Formula	Case	Functional	Remark	Thermochemical threshold at 0 K [eV]
dissociative ionization of gas-phase CH$_2$Br by electron impact to give CHBr⁺ + H + 2e⁻	-	ωB97M-V//ωB97X-D3(BJ)	not checked against measurements	13.33
gas-phase negative ion formation via e⁻ + RuF(CO)$_2$ → Ru(CO)$_2$⁻ + F	-	CCSD(T)//ωB97X-D3(BJ)	not checked against measurements	3.39
the gas-phase dissociative electron attachment e⁻ + Rh(CO)(NO) → Rh(NO)⁻ + CO	-	PBE0-D3(BJ)//ωB97X-D3(BJ)	not checked against measurements	1.11
dissociative electron ionisation of an isolated H$_2$Se molecule giving neutral SeH, H⁺ and 2 outgoing electrons	-	ωB97M-V//ωB97X-D3(BJ)	not checked against measurements	16.71
reaction HfCl$_2$Br$_2$(g) + e⁻ → HfClBr$_2$⁺(g) + Cl⁻(g) + e⁻	-	CCSD(T)//ωB97X-D3(BJ)	not checked against measurements	9.33
the gas-phase dissociative ionization e⁻ + ZnH(vinyl) → ZnH + C2H3⁺ + 2 e⁻	-	ωB97M-V//ωB97X-D3(BJ)	not checked against measurements	11.92
the gas-phase dissociative ionization e⁻ + FeH2(CO) → FeH2⁺ (rearranged) + CO + 2 e⁻	-	PBE0-D3(BJ)//ωB97X-D3(BJ)	not checked against measurements; a ground state's spin is unsure	8.27
the gas-phase dissociative ionization e⁻ + 4-ClC6H4NH2 → C6H4Cl⁺ (SMILES Clc1cc[c]cc1) + NH2 + 2 e⁻	parent molecule: 4-chloroaniline	r2SCAN-D4//ωB97X-D3(BJ)	-	12.73
electron-induced fragmentation of a free HfCl$_3$(O$_2$CH) molecule into HfCl$_3$ + O$_2$CH⁺ + 2e⁻ with the ion in a rearranged structure	-	PBE0-D3(BJ)//ωB97X-D3(BJ)	not checked against measurements	13.06
gas-phase dissociative electron attachment e⁻ + VMe4 → VMe3⁻ + CH3	-	r2SCAN-D4//ωB97X-D3(BJ)	not checked against measurements	1.34
gas-phase dissociative ionization e⁻ + HNsBu2 → CH3CH2CHNHCH(CH3)CH2CH3⁺ + CH3 + 2 e⁻	parent molecule: di-sec-butylamine	ωB97M-V//ωB97X-D3(BJ)	-	8.35
Se⁺ production in the gas phase through e⁻ + SeH → Se⁺ + H + 2e⁻	-	r2SCAN-D4//ωB97X-D3(BJ)	not checked against measurements	13.04
dissociative ionization of gas-phase WF$_5$(NCO) by electron impact to give WF$_4$(NCO)⁺ + F + 2e⁻	-	ωB97M-V//ωB97X-D3(BJ)	not checked against measurements	13.19
reaction GeBr$_2$(g) + e⁻ → GeBr⁺(g) + Br⁻(g) + e⁻	-	B2GP-PLYP-D3(BJ)//ωB97X-D3(BJ)	not checked against measurements	7.45
the gas-phase dissociative electron attachment e⁻ + IrCp(CO)(PH3) → IrCp(CO)⁻ + PH3	-	r2SCAN-D4//ωB97X-D3(BJ)	not checked against measurements	0.84
dissociative electron ionisation of an isolated SiF$_2$ClBr molecule giving neutral SiF$_2$Cl, Br⁺ and 2 outgoing electrons	-	r2SCAN-D4//ωB97X-D3(BJ)	not checked against measurements	15.88